Crystal  Case  Theory  Remark  Result
(010) 180° DW in polar Pca21-phase Hf₀.₉₆₄La₀.₀₁₈Ta₀.₀₁₈O₂  tetragonal distortion of opposite sign in the two domains, polar layers at the same height, Pbca locally, 1 random configuration, cell size 168 sites  LDA on r2SCAN+rVV10 geometries  not checked against measurements; its three steps pass no La  mean barrier for the wall to move one step, held flat (with oxygen crossing the cation plane) 300 mJ/m²
the 180° domain wall on (10-10) in wurtzite Ga0.750Sc0.250N  the zigzag inversion boundary IDB*, one random arrangement of 216 sites  PBEsol on r2SCAN+rVV10 geometries  not checked against measurements; the path didn't fully converge  mean domain-wall motion barrier (rigid planar wall, one step) 360 mJ/m²
180° domain wall on the (101̄0) plane in wurtzite Al₀.₇₉₆B₀.₂₀₄N  IDB* zigzag wall, one random alloy configuration, 216-site supercell  HSE06 on r2SCAN+rVV10 geometries  not checked against measurements; the path didn't fully converge  mean domain-wall motion barrier (rigid planar wall, one step) 441 mJ/m²
180° domain wall on the (112̄0) plane in wurtzite Al₀.₈₃₃Gd₀.₁₆₇N  armchair IDB, one randomly generated alloy supercell, N = 240 sites  r2SCAN+rVV10  not checked against measurements; the path didn't fully converge  mean domain-wall motion barrier (rigid planar wall, one step) 245 mJ/m²